formula & case & method & remark & result \\
\hline
(2×4) mixed-dimer phase of the bare InP(001) surface & neutral B atom on In's site, 2.77 nm² slab cell & rev-vdW-DF2//r2SCAN+rVV10 & r2SCAN+rVV10 missed its lab check & ΔE$_{seg}$ from layer 6 to the surface layer, negative when the atom prefers the surface layer 0.58 eV; segregation energy from the sixth atomic layer to the second atomic layer (a fourfold site next to two cations) (negative if favourable) 0.23 eV; segregation energy from the sixth atomic layer to the second atomic layer (a threefold site next to one cation) (negative if favourable) 0.05 eV; fourth-layer segregation energy, referenced to the sixth layer, negative if favourable -0.28 eV \\
clean GaAs(110) surface & neutral N atom on As's site, 1.35 nm² slab cell & rev-vdW-DF2//r2SCAN+rVV10 & r2SCAN+rVV10 missed its lab check & ΔE$_{seg}$ from layer 6 to the surface layer, negative when the atom prefers the surface layer -0.11 eV; ΔE$_{seg}$(L6→L2), negative for favourable segregation -0.27 eV; segregation energy from the sixth atomic layer to the third atomic layer, negative if favourable 0.09 eV; fourth-layer segregation energy, referenced to the sixth layer, negative if favourable -0.05 eV \\
clean GaP(110) surface & neutral Al atom on Ga's site, 1.25 nm² slab cell & HSE06-D3(BJ)//r2SCAN+rVV10 & r2SCAN+rVV10 missed its lab check & ΔE$_{seg}$ from layer 6 to the surface layer, negative when the atom prefers the surface layer 0.21 eV; ΔE$_{seg}$(L6→L2), negative for favourable segregation -0.05 eV; segregation energy from the sixth atomic layer to the third atomic layer, negative if favourable 0.00 eV; fourth-layer segregation energy, referenced to the sixth layer, negative if favourable 0.00 eV \\